First-principles data

crystal & symmetry & method & result & measured \\
\hline
ZnK2GeTe4 & I-42m & DFT (r2SCAN) & crystal density 4.64 g/cm3; formation energy ΔE_cp relative to the most competing phases -1 meV/atom; atomisation energy per atom 2.74 eV/atom & - \\
fluorite CdF2 & Fm-3m & DFT (r2SCAN) & crystal density 6.39 g/cm3; formation energy ΔE_cp relative to the most competing phases -860 meV/atom; atomisation energy per atom 3.44 eV/atom & density = 6.33 g/cm³ (298 K), cohesive energy = 3.32 eV per atom (heats of formation) \\
Cd2Au3Ba & Pnma & DFT (r2SCAN) & crystal density 10.59 g/cm3; formation energy ΔE_cp relative to the most competing phases 6 meV/atom; atomisation energy per atom 2.92 eV/atom; electronic density of states at the Fermi level N(E_F) 0.35 per eV per atom & - \\
Ta4Ba3O12 & Im-3m & DFT (PBEsol) & crystal density 8.42 g/cm3; formation energy ΔE_cp relative to the most competing phases -4 meV/atom; electronic density of states at the Fermi level N(E_F) 0.18 per eV per atom & - \\
Cd3AgCl8 & C2/m & r2SCAN+rVV10 & crystal density 4.16 g/cm3; formation energy ΔE_cp relative to the most competing phases 18 meV/atom; atomisation energy per atom 2.64 eV/atom & - \\
Pd4RbS2 & Cmmm & DFT (r2SCAN) & crystal density 6.89 g/cm3; formation energy ΔE_cp relative to the most competing phases 36 meV/atom; atomisation energy per atom 3.81 eV/atom; electronic density of states at the Fermi level N(E_F) 0.83 per eV per atom & - \\
MgSc3C4 & Immm & DFT (r2SCAN) & crystal density 3.55 g/cm3; formation energy ΔE_cp relative to the most competing phases 30 meV/atom; atomisation energy per atom 5.99 eV/atom; electronic density of states at the Fermi level N(E_F) 0.24 per eV per atom & - \\
Gd4O4Se3 & Amm2 & DFT (r2SCAN) & crystal density 7.52 g/cm3; formation energy ΔE_cp relative to the most competing phases -8 meV/atom; atomisation energy per atom 6.23 eV/atom & Gd4O4Se3 (phase not stated): density = 7.35 g/cm³ (directly measured density) \\
GaSc4Te3 & P2/c & r2SCAN+rVV10 & crystal density 5.39 g/cm3; formation energy ΔE_cp relative to the most competing phases 27 meV/atom; atomisation energy per atom 4.61 eV/atom; electronic density of states at the Fermi level N(E_F) 0.36 per eV per atom & - \\
Al9CrO18B2 & P1 & r2SCAN+U & crystal density 3.02 g/cm3; formation energy ΔE_cp relative to the most competing phases 7 meV/atom & - \\
Ag2ZnIn2S5 & C2221 & DFT (r2SCAN) & crystal density 4.74 g/cm3; formation energy ΔE_cp relative to the most competing phases 14 meV/atom; atomisation energy per atom 3.32 eV/atom & - \\
ZrMgO3 & R3c & r2SCAN+rVV10 & crystal density 4.76 g/cm3; formation energy ΔE_cp relative to the most competing phases 55 meV/atom; atomisation energy per atom 6.70 eV/atom & - \\
Ni7Si & Fm-3m & DFT (r2SCAN) & crystal density 8.68 g/cm3; formation energy ΔE_cp relative to the most competing phases 20 meV/atom; atomisation energy per atom 4.85 eV/atom; electronic density of states at the Fermi level N(E_F) 0.85 per eV per atom & - \\
Sn2Mn6CN & P4/mmm & DFT (r2SCAN) & crystal density 7.10 g/cm3; formation energy ΔE_cp relative to the most competing phases -17 meV/atom; atomisation energy per atom 4.06 eV/atom; electronic density of states at the Fermi level N(E_F) 0.33 per eV per atom & - \\
AuSCl & P-1 & rev-vdW-DF2 & crystal density 6.08 g/cm3; formation energy ΔE_cp relative to the most competing phases 10 meV/atom & - \\
Pr4N3Br & P63/mmc & DFT (r2SCAN) & crystal density 7.07 g/cm3; formation energy ΔE_cp relative to the most competing phases 9 meV/atom; electronic density of states at the Fermi level N(E_F) 0.58 per eV per atom & - \\